Calculated properties

Y2RuPd (space group Fm-3m), (110) surface / PBE / surface energy per unit area: 1.27 J/m^2
WS2 grown in a hydrogen ambient (10^0 bar, 525 °C, anion share 0.6) with Ta at a doping level of 10^20.6 cm⁻³ / VASP (PBEsol with hybrid band edges) (remark: hydrogen from H2 or its compound with the anion, whichever gives it the lower chemical potential) / log₁₀ of the hole density in cm⁻³: 20.54 / acceptor ionization energy: 0.203 eV / log10 of the compensating charge density in cm⁻³: 15.46 / chemical potential excess over saturation: 0.284 eV
CaLu2CF4 (space group R-3m) / a learned potential, on slabs that it relaxed and DFT didn't / ⟨γ⟩_Wulff (MLIP-relaxed slabs, not DFT-relaxed): 0.65 J/m^2 / Wulff area fraction of the main facet family from slabs relaxed with a machine-learning potential but not with DFT: 50 % / flatness of the Wulff construction from slabs optimized with a machine-learned interatomic potential and not with DFT: 2.25 / equilibrium crystal shape (ECS) elongation from MLFF-relaxed slabs without DFT relaxation: 1 / sphericity Ψ of the Wulff construction from slabs optimized with a machine-learned interatomic potential and not with DFT: 0.76
Rh3Ni/Rh(111) at −1% strain / RPBE / d-band center: -1.76 eV / lowest energy of exchange with the subsurface layer: 0.03 eV